Compound; Symmetry; Case; Functional; Calculated band gap [eV]; measured
Ge2SnTiO6; Pmm2; -; HSEsol; 2.70; -
Ca2CoSi2O7; P-421m; spins ferromagnetic; r2SCAN0; 5.40; -
plattnerite (plumbic oxide); -; uniaxial strain ε = -1% along [001]; GGA-PBE; 0.00; unstrained PbO2 (β, P42/mnm): optical gap = 1.7 eV
TiSnS₂Se₂; -; freestanding sheet, at the lattice parameters of TiReS₂Se₂; GGA-PBE; 0.00; -